| Compound | Case | Theory | Remark | ΔE_seg for the most stable segregation site, bulk Rh substitutional reference (negative = attractive) [eV] |
|---|---|---|---|---|
| S at the Σ11 (113)[1-10] symmetric tilt grain boundary of fcc Rh | one solute per 0.84 nm² of boundary area | r²SCAN | this method missed its lab check | -0.64 |